Calculated properties

1. Nd2Te3 (Pnma): r2SCAN volumetric mass density 6.74 g/cm^3, decomposition energy ΔEd (compound minus competing phases) -58 meV/atom [expt.: density 7 g/cm³ (orthorhombic, 298 K)]
2. SrB4N5H (#14): r2SCAN volumetric mass density 2.62 g/cm^3, decomposition energy ΔEd (compound minus competing phases) 37 meV/atom, atomisation energy per atom 6.01 eV atom⁻¹
3. GdAg8Hg16B7Se32 (#81): r2SCAN+rVV10 volumetric mass density 7.28 g/cm^3, decomposition energy ΔEd (compound minus competing phases) 74 meV/atom, atomisation energy per atom 2.91 eV atom⁻¹
4. Ag2MoO4 (#70): r2SCAN volumetric mass density 5.79 g/cm^3, decomposition energy ΔEd (compound minus competing phases) 17 meV/atom, atomisation energy per atom 4.54 eV atom⁻¹ [expt.: Ag2MoO4 (cubic, Fd-3m): density 6.18 g/cm³ (298 K)]
5. BeHfN2 (#156): r2SCAN volumetric mass density 8.61 g/cm^3, decomposition energy ΔEd (compound minus competing phases) 154 meV/atom, atomisation energy per atom 6.38 eV atom⁻¹
6. TlBa2BiO6 (#14): r2SCAN volumetric mass density 8.20 g/cm^3, decomposition energy ΔEd (compound minus competing phases) -24 meV/atom, atomisation energy per atom 4.41 eV atom⁻¹
7. Sr3P2O (#167): r2SCAN volumetric mass density 3.95 g/cm^3, decomposition energy ΔEd (compound minus competing phases) 107 meV/atom, atomisation energy per atom 4.22 eV atom⁻¹
8. Na3CuTa3NbO12 (R3): r2SCAN volumetric mass density 6.88 g/cm^3, decomposition energy ΔEd (compound minus competing phases) 45 meV/atom, atomisation energy per atom 6.25 eV atom⁻¹
9. Cr3SiTe3 (#176): r2SCAN volumetric mass density 5.52 g/cm^3, decomposition energy ΔEd (compound minus competing phases) 178 meV/atom, atomisation energy per atom 3.36 eV atom⁻¹, N(EF) 0.27 per eV per atom
10. ZrTaC2 (#141): r2SCAN volumetric mass density 10.27 g/cm^3, decomposition energy ΔEd (compound minus competing phases) 31 meV/atom, atomisation energy per atom 8.06 eV atom⁻¹, N(EF) 0.28 per eV per atom
11. GaAlSeS (#160): r2SCAN volumetric mass density 3.58 g/cm^3, decomposition energy ΔEd (compound minus competing phases) 50 meV/atom, atomisation energy per atom 3.83 eV atom⁻¹
12. Ca3CdTa4O14 (#166): r2SCAN volumetric mass density 6.92 g/cm^3, decomposition energy ΔEd (compound minus competing phases) 2 meV/atom, atomisation energy per atom 6.71 eV atom⁻¹
13. NaTa2N3 (#164): r2SCAN volumetric mass density 10.29 g/cm^3, decomposition energy ΔEd (compound minus competing phases) 96 meV/atom, atomisation energy per atom 6.33 eV atom⁻¹, N(EF) 0.15 per eV per atom
14. Zn4Sb5I (#82): r2SCAN+rVV10 volumetric mass density 5.52 g/cm^3, decomposition energy ΔEd (compound minus competing phases) 33 meV/atom, atomisation energy per atom 2.33 eV atom⁻¹
15. Ru2TaIn (Fm-3m): r2SCAN volumetric mass density 13.05 g/cm^3, decomposition energy ΔEd (compound minus competing phases) -80 meV/atom, atomisation energy per atom 6.15 eV atom⁻¹, N(EF) 0.04 per eV per atom
16. Sr4LaAsSe4 (I4/m): r2SCAN+rVV10 volumetric mass density 4.83 g/cm^3, decomposition energy ΔEd (compound minus competing phases) 42 meV/atom, atomisation energy per atom 4.82 eV atom⁻¹